Computed values

When Sc₆IrTe₂ (P6̄2m) is calculated with r2SCAN, the net magnetic moment is 0.09 μB/atom.

We ran r2SCAN on RbNaV₂O₆ (C2/c) and found that its net magnetic moment is 0.00 μB/atom.